Simulation summary

We ran r2SCAN+rVV10 on orthorhombic PdCl2 (space group Imma) and found that its formation energy is -0.64 eV per atom. Experiment gives PdCl2 (phase not stated) a formation enthalpy of -198.7 kJ/mol (298 K).

We ran HSE06+D3 on monoclinic KPd3O5 (space group Cm) and found that its formation energy is -0.43 eV per atom.

When LiBiHf2S6 (space group C2/m) is calculated with r2SCAN+rVV10, the formation energy is -1.42 eV per atom.

When cubic Li2IrSb (space group F-43m) is calculated with r²SCAN, the formation energy is -0.48 eV per atom.

When Nd2CuO4-type La2PdO4 is calculated with r²SCAN, the formation energy is -2.82 eV per atom.

We ran r²SCAN on tetragonal LaUTe4 (space group P4mm) and found that its formation energy is -1.33 eV per atom.

We ran HSE06 on Sr3Br2F4 (space group I4/mmm) and found that its formation energy is -3.52 eV per atom.

We ran r²SCAN on MgWO4 (space group Imma) and found that its formation energy is -2.52 eV per atom. In the lab, MgWO4 (P2/c) shows a formation enthalpy of -345.2 kcal/mol (298 K).